With r2SCAN+rVV10, we obtain for one NH3 molecule in amorphous GeO2 network (at one cell's lowest site, centred 2.58 Å from the nearest atom of the undisturbed glass, closest contact N to Ge 2.02 Å, at rest) (remark: a learned potential made the glass) a harmonic wavenumber of the guest with the glass held still (7th highest mode) of 830 cm-1, a harmonic wavenumber of the guest with the glass held still (8th highest mode) of 770 cm-1, a harmonic wavenumber of the guest with the glass held still (9th highest mode) of 440 cm-1, a harmonic wavenumber of the guest with the glass held still (10th highest mode) of 250 cm-1, a harmonic wavenumber of the guest with the glass held still (11th highest mode) of 200 cm-1 and a harmonic wavenumber of the guest with the glass held still (12th highest mode) of 170 cm-1.
Calculations on one triplet O2 molecule in amorphous CaMgSi2O6 (at one cell's bottleneck, in a ring of 1 Ca, 5 Si and 6 O atoms, centred 1.24 Å from the nearest atom of the undisturbed glass, closest contact O to Ca 2.34 Å, at the transition state) with r2SCAN+rVV10 (remark: a learned potential made the glass; bonds of the glass change; the search can miss sites where the gas takes an electron or reacts; a lower path may be missing) yield a harmonic wavenumber of the guest with the glass held still (highest mode) of 1490 cm-1, a harmonic wavenumber of the guest with the glass held still (2nd highest mode) of 350 cm-1, a harmonic wavenumber of the guest with the glass held still (3rd highest mode) of 350 cm-1, a harmonic wavenumber of the guest with the glass held still (4th highest mode) of 290 cm-1 and a harmonic wavenumber of the guest with the glass held still (5th highest mode) of 240 cm-1.
With r2SCAN+rVV10, we obtain for one Xe atom in hydrogenated amorphous silicon, with 10% H (modelled as H12Si108) (at one cell's bottleneck, in a ring of 15 Si atoms, centred 1.26 Å from the nearest atom of the undisturbed glass, closest contact Xe to H 2.64 Å, at the transition state) (remark: a learned potential made the glass) a harmonic wavenumber of the guest with the glass held still (highest mode) of 140 cm-1 and a harmonic wavenumber of the guest with the glass held still (2nd highest mode) of 80 cm-1.
With r2SCAN+rVV10, we obtain for one Kr atom in amorphous HfAl2O5 (at one cell's bottleneck, in a ring of 4 Al, 1 Hf and 5 O atoms, centred 1 Å from the nearest atom of the undisturbed glass, closest contact Kr to O 2.55 Å, at the transition state) (remark: a learned potential made the glass; bonds of the glass change; one of the path's saddles is unconfirmed, so the barrier may be too low; a lower path may be missing) a harmonic wavenumber of the guest with the glass held still (highest mode) of 230 cm-1 and a harmonic wavenumber of the guest with the glass held still (2nd highest mode) of 210 cm-1.
Calculations on one CH4 molecule in amorphous As2Se3 network (at one cell's lowest site, centred 2.97 Å from the nearest atom of the undisturbed glass, closest contact H to Se 2.78 Å, at rest) with r2SCAN+rVV10 (remark: a learned potential made the glass) yield a harmonic wavenumber of the guest with the glass held still (7th highest mode) of 1310 cm-1, a harmonic wavenumber of the guest with the glass held still (8th highest mode) of 1300 cm-1, a harmonic wavenumber of the guest with the glass held still (9th highest mode) of 1290 cm-1, a harmonic wavenumber of the guest with the glass held still (10th highest mode) of 270 cm-1, a harmonic wavenumber of the guest with the glass held still (11th highest mode) of 250 cm-1 and a harmonic wavenumber of the guest with the glass held still (12th highest mode) of 170 cm-1.
Calculations on one CO2 molecule in amorphous GeSe2 (at one cell's bottleneck, centred 1.75 Å from the nearest atom of the undisturbed glass, closest contact C to Se 2.99 Å, at the transition state) with r2SCAN+rVV10 (remark: a learned potential made the glass; counted from a lower form of the glass) yield a harmonic wavenumber of the guest with the glass held still (7th highest mode) of 130 cm-1 and a harmonic wavenumber of the guest with the glass held still (8th highest mode) of 120 cm-1.
Calculations on one H2O molecule in amorphous LaAlO3 network (at one cell's lowest site, centred 2.26 Å from the nearest atom of the undisturbed glass, closest contact H to O 1.44 Å, at rest) with r2SCAN+rVV10 (remark: a learned potential made the glass; for the intact gas, which may also react with the glass; a lower site may be missing) yield a harmonic wavenumber of the guest with the glass held still (7th highest mode) of 440 cm-1, a harmonic wavenumber of the guest with the glass held still (8th highest mode) of 380 cm-1 and a harmonic wavenumber of the guest with the glass held still (9th highest mode) of 260 cm-1.